DFT results

With r2SCAN, we obtain for tetragonal Ni2Ir (I4/mmm) an ε′(633 nm) of -17 and a dielectric loss factor ε″ at 633 nm wavelength of 27.

With r2SCAN, we obtain for rhombohedral Hf2Pt3Au3 (R32) an ε′(633 nm) of 8.8 and a dielectric loss factor ε″ at 633 nm wavelength of 22.

Calculations on Mg6Au5 (Immm) with r2SCAN yield an ε′(633 nm) of -22 and a dielectric loss factor ε″ at 633 nm wavelength of 14.

Calculations on Ti4VN4 (I4/m) with r2SCAN yield an ε′(633 nm) of -7.5 and a dielectric loss factor ε″ at 633 nm wavelength of 22.

Calculations on trigonal Au7Zn2 (P-3m1) with r2SCAN yield an ε′(633 nm) of -15 and a dielectric loss factor ε″ at 633 nm wavelength of 4.4.

Calculations on hexagonal BaSrPd4Si2 (P-6m2) with r2SCAN yield an ε′(633 nm) of -5.1 and a dielectric loss factor ε″ at 633 nm wavelength of 8.6.

With r2SCAN+rVV10, we obtain for monoclinic Y5Se6 (C2/m) an ε′(633 nm) of -0.07 and a dielectric loss factor ε″ at 633 nm wavelength of 1.2.

With r2SCAN, we obtain for CrB-type ScGa an ε′(633 nm) of -2.3 and a dielectric loss factor ε″ at 633 nm wavelength of 16.

With r2SCAN, we obtain for cubic MnRuIrAl (F-43m) an ε′(633 nm) of 8.6 and a dielectric loss factor ε″ at 633 nm wavelength of 26.

With r2SCAN, we obtain for CsCl-type TbMg an ε′(633 nm) of -1.7 and a dielectric loss factor ε″ at 633 nm wavelength of 20.

With r2SCAN, we obtain for Ba3Mg2Zn4 (C2/m) an ε′(633 nm) of -9.4 and a dielectric loss factor ε″ at 633 nm wavelength of 10.

Calculations on orthorhombic ordered W0.5Mo0.5 (Cmme) with r2SCAN yield an ε′(633 nm) of 4.7 and a dielectric loss factor ε″ at 633 nm wavelength of 30.